La₃Mg₃Pd₂Au [P6̄2m] / r²SCAN / bulk resistivity times mean free path along the axis where the product is largest: 26.2 ×10⁻¹⁶ Ω m²